Calculated properties

rev-vdW-DF2//r²SCAN+rVV10 run on pristine Ru(0001), reaction HfCl4 → HfCl3* + Cl* at a full inhibitor layer of p-toluidine (bound by toluidine → C7H8N* + ½ H2; 1.9 per nm²), surface cell area 1.57 nm² (remark: not checked against measurements; an unconfirmed saddle; the inhibitors move aside, over an unknown barrier; the top may be a constrained point on the way into the layer) finished: saddle-point energy relative to the isolated reactants = -0.82 eV, reaction barrier from the adsorbed state = 0.06 eV, ETS(inhibited) − ETS(uninhibited), each at its best site = 1.51 eV
optB88-vdW//r²SCAN+rVV10 run on amorphous WO3 with 4.1 × 10¹⁴ OH/cm² (model of W native oxide), reaction O-H* + MoO2Cl2 → O-MoO2Cl* + HCl at a full inhibitor layer of butylphosphonic acid (bound by BuPO3H2 + OH* → PC4H10O3* + H2O; 1.4 per nm²), surface cell area 1.46 nm² (remark: not checked against measurements; an unconfirmed saddle; one patch of a glass that a learned potential made) finished: saddle-point energy relative to the isolated reactants = -0.41 eV, reaction barrier from the adsorbed state = 0.42 eV, ETS(inhibited) − ETS(uninhibited), each at its best site = -0.13 eV
rev-vdW-DF2//r²SCAN+rVV10 run on clean NiAl (110) facet, reaction Ru(EtCp)2 → C14H17Ru* + H* (by C-H scission; Ru(EtCp)2 = bis(ethylcyclopentadienyl)ruthenium) at a full inhibitor layer of aniline (bound by aniline → C6H6N* + ½ H2; 4.3 per nm²), surface cell area 0.92 nm² (remark: not checked against measurements; from a constrained structure, not a true saddle) finished: saddle-point energy relative to the isolated reactants = 3.32 eV, reaction barrier from the adsorbed state = 4.01 eV, ETS(inhibited) − ETS(uninhibited), each at its best site = 3.30 eV
r²SCAN+rVV10 run on clean TiN (100) facet, reaction Mo(cht)(CO)3 → Mo(cht)(CO)2* + CO* (and then CO leaves to the gas; Mo(cht)(CO)3 = tricarbonyl(cycloheptatriene)molybdenum) at a full inhibitor layer of bis(dimethylamino)dimethylsilane (bound by SiMe2(NMe2)2 → SiC4H12N* + C2H6N*; 1.1 per nm²), less one molecule per cell,, surface cell area 1.78 nm² (remark: not checked against measurements; a spectator ligand has slipped on or left its metal) finished: saddle-point energy relative to the isolated reactants = -1.51 eV, reaction barrier from the adsorbed state = 0.66 eV, ETS(inhibited) − ETS(uninhibited), each at its best site = -0.45 eV
rev-vdW-DF2//r²SCAN+rVV10 run on pristine Cu(110), reaction [C6H5N]H* + Hf(NMe2)4 → [C6H5N]Hf(NMe2)3* + HNMe2 (Hf(NMe2)4 = tetrakis(dimethylamido)hafnium) at a full inhibitor layer of aniline (bound by aniline → C6H6N* + ½ H2; 3.7 per nm²), surface cell area 1.08 nm² (remark: not checked against measurements; a lower path may exist; an unconfirmed saddle) finished: saddle-point energy relative to the isolated reactants = 1.19 eV, reaction barrier from the adsorbed state = 1.85 eV
optB88-vdW//r²SCAN+rVV10 run on amorphous HfO2 bearing 6.7 fluorine atoms per square nanometer, reaction HfCl4 → HfCl4* (between the inhibitors) at a full inhibitor layer of aniline (bound by aniline → aniline*; 3.3 per nm²), less one molecule per cell,, surface cell area 1.19 nm² (remark: not checked against measurements; a lower path may exist; one patch of a glass that a learned potential made; the slab has a lower form; the top may be a constrained point on the way into the layer) finished: saddle-point energy relative to the isolated reactants = -0.78 eV, reaction barrier from the adsorbed state = 0.48 eV
optB88-vdW//r²SCAN+rVV10 run on OH-terminated amorphous Al2O3 (7.2 OH nm⁻²), reaction O-H* + SiHCl3 → O-SiCl3* + H2, surface cell area 1.11 nm² (remark: r2SCAN+rVV10 missed its lab check on barriers; a higher saddle may lie on the way; one patch of a glass that a learned potential made; other bonds change too; the slab has a lower form) finished: saddle-point energy relative to the isolated reactants = -0.32 eV
HSE06-D3(BJ)//r²SCAN+rVV10 run on Si0.5Ge0.5(100), with OH on each dimer's Si and H on its Ge, on alternate sides of the row, reaction O-[C3H9Si]* + HfCl4 → O-HfCl3* + [C3H9Si]Cl at a full inhibitor layer of (dimethylamino)trimethylsilane (bound by SiMe3(NMe2) + H* → SiC3H9* + C2H7N; 3.3 per nm²), 1.22 nm² cell (remark: not checked against measurements; a higher saddle may lie on the way; one random arrangement of the alloy) finished: saddle-point energy relative to the isolated reactants = 2.17 eV, reaction barrier from the adsorbed state = 2.60 eV